With HSE06@PBE, we obtain for HfZrSe$_4$ in C2/m, monoclinic (under biaxial strain of +1.5% in the (100) plane) (remark: doubtful: the step to a band edge, which was taken from another method's bands, may not hold here) a calculated smallest direct gap of 1.032 eV.
Calculations on TiHf$_2$NbO$_8$ in P2, monoclinic with DFT-PBE yield a magnetic moment of 0.07 μB/atom.
With DFT-PBE, we obtain for ZrTaCoSi2 in I-4m2 a density of states within about 0.2 eV of the Fermi level of 0.663 states/eV per atom, a spin polarisation near the Fermi level of -1.67 % and a largest spin moment on one atom of 1.123 μB.
With MACE-MPA-0 (machine-learned potential), we obtain for NbTi$_3$O$_8$ in Cm, monoclinic a volume of 12.8 Å³/atom.